{"formula": "SiO₂(101) surface in the α-cristobalite phase with a silanol number of 4.9 OH/nm² (single silanols)", "case": "etch step (*O)3SiF + HCl(g) + H2O(g) → (*O)2SiClF + *OH + H2O(g) (HCl breaking the Si-O back bond, with H2O as the proton's relay), 1.63 nm² cell", "xc": "r2SCAN+rVV10", "length of the new Si-Cl bond in the product [Å]": 2.03, "length of the new O-H bond in the product [Å]": 0.96}
{"formula": "Si(110), with one H on each top Si atom", "case": "etch step (*Si)SiCl3 → *SiCl + SiCl2(g) (SiCl2 leaving; once the site has reacted with 2 HCl), 1.25 nm² cell", "xc": "r2SCAN+rVV10", "remark": "may include the relief of strain in an etched pit", "length of the new Si-Cl bond in the product [Å]": 2.09}
{"formula": "Si₀.₅Ge₀.₅(100)-(2×1) slab with every dimer atom bonded to a single Cl", "case": "etch step (*Ge)(*Si)SiCl2 + HCl(g) → (*Ge)SiCl3 + *SiH (HCl breaking the Si-Si back bond; once the site has reacted with 1 Cl2), 1.22 nm² cell", "xc": "r2SCAN+rVV10", "remark": "includes the strain of a crowded layer; one random arrangement of the alloy", "length of the new Si-Cl bond in the product [Å]": 2.03, "length of the new Si-H bond in the product [Å]": 1.48}